DFT results

r²SCAN gives Cs2S5O16 (P21) a volume of 16.6 Å³ per atom.
r²SCAN gives Ru2V2Y (I4/mmm) a volume of 17.6 Å³ per atom.